{"compound": "monoclinic HfO₂", "system": "point defect P(O), 3-fold Hf-coordinated O site, mean distance 2.08 Å, total magnetic moment 0 μB for q = +1 and 1 μB for q = 0", "method": "r²SCAN", "remark": "it has rearranged away from the named sites; a lower electronic state was found; one charge is never the lowest (negative U); the carrier changes its orbital on the way; the host also self-traps holes; such barriers missed their lab check, and real ones can be far lower", "classical h⁺ capture barrier (CCD curve crossing, q_initial = 0) [eV]": 0.36, "non-radiative hole-capture barrier by Marcus theory, starting from charge state 0 [eV]": 0.12}
{"compound": "the gas-phase dissociative electron attachment e⁻ + Si(OEt)3 → Si(OEt)2 + OEt⁻", "method": "PBE0-D3(BJ)//ωB97X-D3(BJ)", "remark": "not checked against measurements", "0 K thermochemical limit for the reaction [eV]": 1.30}
{"compound": "wurtzite GaN with Li on 12.5% of the cation sites and Zr on 25% of the cation sites", "system": "stress-free, one quasi-random Ga30Zr12Li6N48 cell, single domain", "method": "r²SCAN+rVV10", "remark": "this method missed its lab check", "piezoelectric strain coefficient d33 [pm/V]": 27.5, "piezoelectric strain coefficient d31 [pm/V]": -9.2, "piezoelectric strain coefficient d15 [pm/V]": -3.0, "d33,f of a substrate-clamped film along the c axis [pm/V]": 16.13}
{"compound": "Si(001)-(2×1) surface covered with adsorbed hydrogen", "system": "band of the bend of SiH bonded to two Si (the higher in wavenumber of 2 such; one mode per cell) at the reacting site after the step H* + H* → H2(g) (with both atoms from the first of two neighbouring top atoms that aren't dimerised (SiH-H and SiH-H); each site atom also has an outer H), cell area 2.4 nm²", "method": "r²SCAN+rVV10", "remark": "the product may have lower forms", "harmonic vibrational wavenumber ν̃ [cm-1]": 655, "harmonic wavenumber after deuteration (H → D) [cm-1]": 495}
{"compound": "As1 Ga1", "space_group": "F4̄3m", "system": "periodically ordered alloy containing 1 B_Ga per 8 Ga lattice sites, charge-neutral Ga₇BAs₈ cell with F4̄3m symmetry", "method": "RPBE", "average lattice parameter a referred to the host unit cell [Å]": 5.691}
{"compound": "a-SiO₂ (4.1 OH/nm²)", "system": "reaction [C4H12NSi]* + Ru(acac)2(CO)2 → [C4H12NSi]Ru(acac)2(CO)* + CO (Ru(acac)2(CO)2 = bis(acetylacetonato)dicarbonylruthenium) at a full inhibitor layer of bis(dimethylamino)dimethylsilane (bound by SiMe2(NMe2)2 + H* → SiC4H12N* + C2H7N; 2.1 per nm²), A = 1.45 nm², P = 10 Pa", "method": "transition-state theory on optB88-vdW//r²SCAN+rVV10", "remark": "not checked against measurements; one patch of a glass that a learned potential made; the slab has a lower form; with estimated vibrations", "log10 of the net rate per site in s⁻¹ at 150 °C, ignoring competing reactions": -18.9, "log10 of the net rate per site in s⁻¹ at 250 °C, ignoring competing reactions": -16.0, "log10 of the net rate per site in s⁻¹ at 350 °C, ignoring competing reactions": -14.0}
{"compound": "bare Mo(110)", "system": "reaction Ru(tmm)(CO)3 → C7H5O3Ru* + H* (by C-H scission; Ru(tmm)(CO)3 = tricarbonyl(trimethylenemethane)ruthenium) at a full inhibitor layer of acetic acid (bound by AcOH → C2H3O* + O* + ½ H2; 3.9 per nm²), less one molecule per cell,, 1.54 nm² cell, gas at 10 Pa", "method": "transition-state theory on rev-vdW-DF2//r²SCAN+rVV10", "remark": "not checked against measurements; with estimated vibrations", "Arrhenius activation energy at 250 °C, relative to the adsorbed state [eV]": 1.00, "log10 of the first-order rate constant for reaction of the adsorbed species, in s⁻¹, at 250 °C": 3.5, "decadic logarithm of the reaction probability per incident molecule at 250 °C": -10.4}
{"compound": "the reaction HN(CH3)2* → N(CH3)2* + H* on Ni-terminated δ-Ni2Si(100) (axes b < a < c)", "method": "rev-vdW-DF2", "remark": "this method missed its lab check", "transition-state energy relative to the adsorbed reactant [eV]": 1.45, "transition-state energy referenced to the vapor-phase reactant [eV]": -0.08}